Simulation summary

Ag(001) deposited on corundum-type Al2O3(0001)
functional: r2SCAN+rVV10
remark: this method failed a lab check: a work of adhesion's change between two substrates
work of separation (WoS): 0.96 J m⁻²
work of adhesion (capped at twice the metal surface energy): 0.96 J m⁻²
Young contact angle θ_Y: 105 °
observed: Ag on Al2O3 (α): work of adhesion 0.435 J/m² (solid metal, hydrogen atmosphere, high temperature, contact angle)

Cs2O(10-14) covered by Pb2ZrTiO6(110) [perovskite (100)]
functional: r2SCAN+rVV10
work of interfacial separation: 1.93 J m⁻²
shortest distance across the interface: 1.79 Å
potential step due to the interface dipole: 3.31 eV

SrRuO3(010) covered by WC(10-10)
functional: r2SCAN+rVV10
work of interfacial separation: 2.65 J m⁻²
shortest distance across the interface: 1.99 Å
interfacial contact potential: 0.87 eV

Li(110) deposited on Al-terminated Nb2AlC(0001)
functional: r2SCAN+rVV10
work of separation (WoS): 2.14 J m⁻²
work of adhesion (capped at twice the metal surface energy): 1.10 J m⁻²
Young contact angle θ_Y: 0 °
interlayer distance at the interface: 2.19 Å

R-3m RbNdS2(10-14) on I-42m Cu2ZnSiTe4(110)
functional: r2SCAN+rVV10
work of interfacial separation: 0.48 J m⁻²
shortest distance across the interface: 2.20 Å
potential step due to the interface dipole: -1.15 eV

bcc W(110) covered by TmAu(110)
functional: r2SCAN+rVV10
work of interfacial separation: 3.43 J m⁻²
shortest distance across the interface: 2.85 Å
interfacial contact potential: -1.51 eV

Pd3P2S8(0001) covered by PtCoO2(0001)
functional: r2SCAN+rVV10
remark: this method failed a lab check: work of separation
work of interfacial separation: 2.64 J m⁻²

UO2F2(0001) covered by Ge2Sb2Te5(0001)
functional: r2SCAN+rVV10
work of interfacial separation: 0.31 J m⁻²
shortest distance across the interface: 3.50 Å
potential step due to the interface dipole: -1.90 eV

AlPO4(10-10) covered by TiAl3(112)
functional: r2SCAN+rVV10
remark: this method failed a lab check: work of separation
work of interfacial separation: 0.60 J m⁻²

cubic CuI(110) covered by ferroelectric orthorhombic HfO2(110)
functional: r2SCAN+rVV10
work of interfacial separation: 0.65 J m⁻²
shortest distance across the interface: 1.87 Å
potential step due to the interface dipole: -1.19 eV

R-3c Ga2O3(0001) on P41212 TeO2(101)
functional: r2SCAN+rVV10
work of interfacial separation: 1.29 J m⁻²
shortest distance across the interface: 1.89 Å
potential step due to the interface dipole: 1.11 eV

CuAu(101) deposited on Si-terminated W5Si3(110)
functional: r2SCAN+rVV10
work of separation (WoS): 2.59 J m⁻²
work of adhesion (capped at twice the metal surface energy): 2.59 J m⁻²
Young contact angle θ_Y: 33 °
interlayer distance at the interface: 1.64 Å

I4/mmm Ba2ZnN2(110) on Ibam Ba2ZnSb2(110)
functional: r2SCAN+rVV10
work of interfacial separation: 0.48 J m⁻²
shortest distance across the interface: 2.76 Å
potential step due to the interface dipole: -0.53 eV

HgCdO2(11-1) covered by RuGe(100)
functional: r2SCAN+rVV10
work of interfacial separation: 1.36 J m⁻²
shortest distance across the interface: 1.83 Å
potential step due to the interface dipole: 0.16 eV

Pmmn Cu3Al(100) on R-3m CsICl2(11-20)
functional: r2SCAN+rVV10
remark: this method failed a lab check: work of separation
work of interfacial separation: 1.16 J m⁻²

R-3m SrSn2As2(0001) on P63/mmc Nb4AlC3(0001)
functional: r2SCAN+rVV10
work of interfacial separation: 1.83 J m⁻²
shortest distance across the interface: 2.74 Å
interfacial contact potential: -0.93 eV